DFT results

Q: What does LDA give for KTlCl2 (space group P-3m1, #164)?
A: The bulk modulus B is 26 GPa.